Calculated properties

Compound  Symmetry  Theory  Result
trigonal NaTlNiF6  P-31c, #163  r2SCAN+U  volume 13.8 Å³ per atom
Ba4AgGaS6  P21/c  r2SCAN + spin-orbit coupling  valence spin splitting 0.00 meV; valence spin splitting coefficient α 0.00 eV Å; conduction spin splitting 0.00 meV; conduction spin splitting coefficient α 0.00 eV Å
cubic Hf6Zn6N  Fd-3m, #227  DFT (r2SCAN)  nearest neighbours (Hf–N) 2.26 Å; nearest neighbours (Zn–Zn) 2.56 Å
hexagonal TiTaAlC  P6_3mc, #186  DFT (r2SCAN)  electrons per atom (filled shells, C 2p) 3.3; band centre from the Fermi level (filled shells, C 2p) -4.26 eV
tetragonal Rb4Cd3F10  I4/mmm, #139  DFT (r2SCAN)  mean Bader charge (Rb) 0.91 e; mean Bader charge (Cd) 1.49 e; mean Bader charge (F) -0.81 e
monoclinic HfTeS  C2/m, #12  r2SCAN+rVV10  elastic constant (C46) 0.1 GPa
rhombohedral ZnMn4F10  R-3m, #166  r2SCAN + spin-orbit coupling  magnetic anisotropy constant 0.050 MJ/m³; magnetic anisotropy energy 0.013 meV per magnetic atom
Sr2MgAg3As4  P-4m2  DFT (r2SCAN)  mean interband ε2 from 800 to 2500 nm 6.2
orthorhombic Rb5VO4F2  Amm2, #38  r2SCAN shifted to the HSE06 gap  onset of direct absorption at 1 per μm 5.45 eV; calculated onset above band gap 0.28 eV; onset of direct absorption at 10 per μm 5.52 eV; direct absorption at 589 nm 0.00 per μm; efficiency of an ideal solar cell 0.5 μm thick by direct absorption 0.0 %
trigonal RhAuBi2  P-3m1, #164  DFT (r2SCAN)  reflectance (450 nm) 59 %; reflectance (550 nm) 64 %; reflectance (633 nm) 64 %; reflectance (650 nm) 64 %
cubic perovskite CsVF3  -  r2SCAN+U  mean spins with what they induce (V) 3 μB
SrAg2As2  I4/mmm  DFT (r2SCAN)  reflectance (450 nm) 42 %; reflectance (550 nm) 40 %; reflectance (633 nm) 41 %; reflectance (650 nm) 41 %
Na2PtH6  Fm-3m  DFT (r2SCAN)  elastic constant (C11) 47.2 GPa; elastic constant (C12) 15.3 GPa; elastic constant (C44) 19.5 GPa
cubic CoGaCr4S8  F-43m, #216  DFT (r2SCAN)  electron density of states mass 0.94 m_e; effective density of conduction states at 300 K 2.3e+19 per cm³; distance to the next conduction band of its spin 0.39 eV; hole mass 3.7 m_e; hole density of states mass 6.1 m_e; effective density of valence states at 300 K 3.8e+20 per cm³
orthorhombic SrCeAgSe2S  Cmcm, #63  r2SCAN+rVV10  electrons per atom (filled shells, Ag 4d) 9.7; band centre from the valence band top (filled shells, Ag 4d) -4.94 eV; electrons per atom (filled shells, Ce 5d) 1.9; electrons per atom (filled shells, Ce 4f) 1.3; band centre from the valence band top (filled shells, Ce 4f) -0.26 eV; electrons per atom (filled shells, Se 4p) 4.9
BaSr2CaCu  P4/mmm  DFT (r2SCAN)  formation energy 0.02 eV per atom